DFT results

Compound; Space group; Case; Functional; Remark; Result
C4S6; P2_1/c; -; r2SCAN+rVV10; -; bulk modulus 14 GPa
Hg10GeTcSe4S8; Pc; (010) surface; r2SCAN+rVV10; perhaps lowered by a distortion; surface energy 0.31 J/m2
(103)-oriented Ba2O surface; P4/nmm; -; r2SCAN+rVV10; -; surface energy 0.36 J/m2
Co16Al15B; Fm-3m; -; r2SCAN; -; "largest atomic moment 0.70 μB; magnetisation 0.00 T; size of the spin polarisation at Fermi level 0.00 %; lead of parallel spins over the best other order -7 meV per magnetic atom"